layered hexagonal (held flat) AlN with Be on 16.7% of the cation sites and Si on 16.7% of the cation sites, stress-free, one quasi-random Al32Be8Si8N48 cell | r2SCAN meta-GGA (remark: not checked against measurements) | a-axis length: 3.205 Å | c-axis lattice constant: 4.165 Å
tetragonal (P42/nmc) ZrO2 with Y on 6.25% of the cation sites and W on 3.12% of the cation sites, stress-free, one quasi-random Zr29Y2WO64 cell | r2SCAN+rVV10 (remark: not checked against measurements) | polycrystalline bulk modulus in the Hill approximation: 185 GPa | Hill average of the shear modulus, μ_H: 66 GPa
CH₃OH* → CH₃O* + H* step on the (0001) facet of Ru precovered with 1.3 hfac per nm², 1.59 nm² cell, hfac: hexafluoroacetylacetonate | rev-vdW-DF2 (remark: this method missed its lab check on clean surfaces' barriers; the barrier may be too high, as the path starts above the reactants' lowest state; the clean surface's cell may differ in width) | transition-state destabilisation relative to the clean surface, both energies referenced to the gas (positive = less stable): -0.01 eV
3C-gallium phosphide, silver substituting for gallium | r2SCAN with HSE06 band edges + a polaron self-interaction correction (remark: less sure for a partly filled d or f shell; may be too deep) | (−/2−) level relative to the valence band maximum: 1.14 eV | (−/2−) level's depth below the conduction band minimum: 1.12 eV
zinc-blende InAs (F-43m), Au on In's site, neutral, 2 unpaired electrons, 1e20 defects/cm³ | PBEsol (partly with r2SCAN force constants) + T-matrix and Boltzmann transport (remark: the same calculation in r2SCAN missed its lab check; leaves out scattering by the defect's spin or reorientation; from a small supercell, whose images affect the defect strongly; the host's gap nearly or wholly closes in this functional) | κ_L reduction at room temperature: 55 % | extra thermal resistivity at room temperature: 58 m K/kW
α-Al2O3 (R-3c), Ge on Al's site next to Si on Al's site, charge -1, spin 1/2, about C3 symmetry, nucleus: Al with 6 O at 1.81 to 1.99 Å, 4.09 Å from the atom with the most spin, mean of 3 alike | HSE06 hybrid DFT (remark: this charge is never the stable one; the isotropic part lacks core polarization) | smallest-magnitude principal value of the ²⁷Al hyperfine tensor: 1.45 MHz | aluminum-27 A-tensor principal value ranked second by magnitude: 1.82 MHz | ²⁷Al principal hyperfine constant A_ii (largest in magnitude): 2.57 MHz
amorphous HfF4, ligand transfer F* + SOCl2 → Cl* + SOFCl, which hands Cl to a top Hf atom (originally bonded to 6 F), 1.39 nm² cell | transition-state theory on ωB97M-V//r2SCAN+rVV10 (remark: r2SCAN+rVV10 missed its lab check on barriers; a lower path may exist; one site of one small amorphous model; the barrier may be largely the molecule's release from another site; the products lie above the transition state) | log10 of the rate per empty site in s⁻¹ for gas-phase reactant at 1 Torr crossing the barrier at 150 °C: 1.8 | log10 of the rate per empty site in s⁻¹ for gas-phase reactant at 1 Torr crossing the barrier at 250 °C: 1.5 | log10 of the rate per empty site in s⁻¹ for gas-phase reactant at 1 Torr crossing the barrier at 350 °C: 1.3 | log10 of the surface reaction rate constant in s⁻¹ at 150 °C, from the adsorbed state: 2.5 | log10 of the surface reaction rate constant in s⁻¹ at 250 °C, from the adsorbed state: 4.4 | log10 of the surface reaction rate constant in s⁻¹ at 350 °C, from the adsorbed state: 5.7
gas-phase reaction Hf(CH3O)(MeCp)2(CH3) + cyclo[OSiH2OSiH2OSiH2] → Hf(OSiH2OSiH2OSiH2CH3)(CH3O)(MeCp)2, second reactant: a molecular model of a siloxane ring of three Si; surface modeled: silica | transition-state theory with Eckart tunneling on ωB97M-V//ωB97X-D3(BJ) (remark: not checked against measurements; part of the path wasn't followed, so the barrier may be higher) | log₁₀ of the rate coefficient in cm³ molecule⁻¹ s⁻¹ at 100 °C in the high-pressure limit: -29.1 | log₁₀ of the rate coefficient in cm³ molecule⁻¹ s⁻¹ at 200 °C in the high-pressure limit: -26.5 | log₁₀ of the rate coefficient in cm³ molecule⁻¹ s⁻¹ at 300 °C in the high-pressure limit: -24.7 | log₁₀ of the rate coefficient in cm³ molecule⁻¹ s⁻¹ at 400 °C in the high-pressure limit: -23.5
α-quartz SiO2 (P3221), C on O's site next to interstitial K, charge +1, spin 1, about C1 symmetry, nucleus: Si with 3 O at 1.61 to 1.63 Å and 1 C at 1.82 Å, 1.82 Å from the atom with the most spin | PBEsol on HSE06 geometries (remark: the isotropic part lacks core polarization) | isotropic hyperfine constant a(²⁹Si): 28.5 MHz | ²⁹Si dipolar hyperfine coupling T (A∥ = a_iso + 2T): 1.46 MHz
rock salt zirconium nitride, cobalt substituting for zirconium | DFT (PBEsol) (remark: not checked against measurements) | principal value of the isotropic elastic dipole tensor, P (positive = expansive): -6.3 eV
initially bare monoclinic HfO2(-111), after adding 5.3 HF per nm², one impact of a neutral 25 eV Ar atom, incident along the normal, on a line that passes 1.68 Å from H 0.8 Å below the top and 1.51 Å from O 1.7 Å below the top, slab at 0 K, at the moment of the greatest force on the projectile | PBEsol on r2SCAN geometries (remark: not checked against measurements; one trajectory, not a mean) | potential energy change ΔE_pot from the resting slab and far-off projectile: 18.68 eV
amorphous Ga₂O₃, O atom (bonded to 3 Ga; 3.27 Å from the defect) at an O vacancy (charge +2; the missing O was bonded to 3 Ga; nearest metals Ga at 1.9 Å, Ga at 2.1 Å, Ga at 2.4 Å, Ga at 3.5 Å and Ga at 3.5 Å) | r2SCAN meta-GGA (remark: such values missed their lab check; a learned potential made the glass) | ¹⁷O quadrupole coupling constant (C_Q): 3.78 MHz | quadrupolar asymmetry: 0.59
initially bare cubic TaN(100), then modified (N replaced by O: 7.8 per nm²), recoil ejection of O from the surface, kick along the outward normal to the O atom, which has 2 O-Ta bonds to the surface and is outermost, 0.77 nm² cell at 0 K | r2SCAN+rVV10 on r2SCAN geometries (remark: not checked against measurements) | ΔE for removal of neutral O to infinity (all atoms frozen): 8.80 eV
clean Mo(110), O atom (bonded to C and Ti, and to Mo of the surface; one of 4 alike) of intact adsorbed Ti(OMe)4, coverage 0.89 per nm² | RPBE ΔSCF on r2SCAN+rVV10 geometries (remark: its lab check passed, but had no case like this) | O 1s BE (vs. E_F, one-point calibration to experiment): 531.51 eV
amorphous SiO2 on amorphous InGaZnO4 (model 2), O atom (bonded to 1 Si at 1.58 Å and 1 In at 2.05 Å with an angle of 130°; 2.7 Å from the defect's centre; 1.7 Å into the amorphous SiO2 from the interface) at an O vacancy with added 2 F (charge 0; at the interface) in a stack | PBEsol ΔSCF on HSE06 geometries (remark: atoms' shifts narrowly missed their lab check; one small model of the interface) | E_B(O 1s, with defect) − E_B(O 1s, same atom without defect): -0.16 eV | O 1s ΔBE, initial-state part (with defect minus without, same atom): -0.17 eV | screening part of the defect-induced O 1s core-level shift (same atom, with vs. without the defect): 0.01 eV
single Al adatom at an A step (with a square microfacet) of Re(0001) | transition-state theory on PBEsol with r2SCAN+rVV10's prefactor (remark: the same calculation in r2SCAN+rVV10 missed its lab check on barriers) | terrace hopping rate per path at 25 °C: 3.3e+10 s⁻¹ | terrace hopping rate per path at 100 °C: 8.4e+10 s⁻¹